AuTlS$_2$ (P4/mbm), Sn at the Tl position (Sn$_\text{Tl}$), 1 of 8 replaced | SCAN+rVV10 (remark: doubtful: it includes the strain energy of another functional's geometry) | ΔE$_{sub}$: 1.1 eV
MnCo$_2$Al$_4$ (R$\bar{3}$m), Hf at the Mn position (Hf$_\text{Mn}$), 1 of 6 replaced | DFT-r2SCAN | ΔE$_{sub}$: 0.7 eV
ordered Hf$_{0.875}$Zr$_{0.125}$N (P$\bar{1}$), O at the N position (O$_\text{N}$) (site 3 of 4), 1 of 16 replaced | MACE-MPA-0 (machine-learned potential) | ΔE$_{sub}$: -1.2 eV
ordered ScSe$_{0.2}$S$_{0.8}$ (R$\bar{3}$m), Cl at the Se position (Cl$_\text{Se}$), 1 of 4 replaced | DFT-PBEsol | ΔE$_{sub}$: 0.7 eV
Zr$_3$InC (Cmcm), Ga at the In position (Ga$_\text{In}$), 1 of 6 replaced | DFT-PBEsol | ΔE$_{sub}$: -0.4 eV
CeNi$_2$Al$_3$ (P6/mmm), Sr at the Ce position (Sr$_\text{Ce}$), 1 of 6 replaced | r²SCAN+rVV10+SOC (remark: doubtful: it includes the strain energy of another functional's geometry) | ΔE$_{sub}$: 1.4 eV
Au (Im-3m), Zn substituting for Au, 1 in 54 | DFT-HSE06 | ΔE$_{sub}$: -0.6 eV
BaSr$_2$Ga$_2$Al$_3$ (P6$_3$/mmc), Hg at the Ga position (Hg$_\text{Ga}$), 1 of 8 replaced | DFT-PBEsol (remark: doubtful) | ΔE$_{sub}$: -0.1 eV
Mg5ZnO6 (R32), Cd substituting for Zn, 1 in 4 | DFT-PBEsol | ΔE$_{sub}$: 1.2 eV
2H-YCuO$_2$, Br at the O position (Br$_\text{O}$), 1 of 16 replaced | r²SCAN+rVV10 (remark: doubtful: it includes the strain energy of another functional's geometry) | ΔE$_{sub}$: 3.9 eV
MgCN$_2$ (R$\bar{3}$m), Cd at the Mg position (Cd$_\text{Mg}$), 1 of 8 replaced | r²SCAN+rVV10 | ΔE$_{sub}$: 3.2 eV
L10 NiPt (P4/mmm), Li at the Pt position (Li$_\text{Pt}$), 1 of 16 replaced | DFT-PBEsol | ΔE$_{sub}$: -0.2 eV
Nb$_3$NiSe$_6$ (P6$_3$22), Ga at the Ni position (Ga$_\text{Ni}$), 1 of 4 replaced | DFT-PBEsol (remark: not the ground state) | ΔE$_{sub}$: -0.2 eV
stannite Cu$_2$HgSiTe$_4$, Sb at the Si position (Sb$_\text{Si}$), 1 of 5 replaced | DFT-HSE06 (remark: doubtful) | ΔE$_{sub}$: 0.9 eV
SbAs$_3$Te$_6$ (P2$_1$/m), Pb at the As position (Pb$_\text{As}$) (site 1 of 3), 1 of 12 replaced | HSE06+D3(BJ) (remark: doubtful: it includes the strain energy of another functional's geometry) | ΔE$_{sub}$: -0.2 eV
Ba5Ga5Sn (P-6m2), Sr substituting for Ba (14-fold site), 1 in 15 | DFT-r2SCAN | ΔE$_{sub}$: 0.1 eV
Ti5Rh3 (P63/mcm), Zr substituting for Ti (8-fold site), 1 in 20 | rev-vdW-DF2 (remark: doubtful: it includes the strain energy of another functional's geometry) | ΔE$_{sub}$: 0.5 eV
Mg$_2$ScNi$_9$ (R$\bar{3}$m), Li at the Mg position (Li$_\text{Mg}$), 1 of 6 replaced | DFT-r2SCAN | ΔE$_{sub}$: 0.6 eV
BaTiO$_3$ (C222$_1$), Lu at the Ba position (Lu$_\text{Ba}$) (site 1 of 2), 1 of 6 replaced | optB88-vdW (remark: doubtful: it includes the strain energy of another functional's geometry) | ΔE$_{sub}$: 1.3 eV
AgNCO (P2$_1$/m), Pb at the Ag position (Pb$_\text{Ag}$), 1 of 8 replaced | r²SCAN+D3(BJ) | ΔE$_{sub}$: 0.3 eV
La$_2$Ag$_3$InAl$_4$ (P$\bar{4}$m2), Cd at the Ag position (Cd$_\text{Ag}$) (5-fold site), 1 of 12 replaced | PET-OMAD-S (machine-learned potential) | ΔE$_{sub}$: 0.3 eV
cotunnite HfO$_2$, Au at the Hf position (Au$_\text{Hf}$), 1 of 8 replaced | r²SCAN+rVV10 | ΔE$_{sub}$: 13.2 eV
A15 Nb$_3$Ir, Bi at the Nb position (Bi$_\text{Nb}$), 1 of 24 replaced | DFT-PBEsol | ΔE$_{sub}$: 1.7 eV
cubic BaMoO$_3$, Te at the Mo position (Te$_\text{Mo}$), 1 of 8 replaced | optPBE-vdW (remark: doubtful: it includes the strain energy of another functional's geometry) | ΔE$_{sub}$: 5.0 eV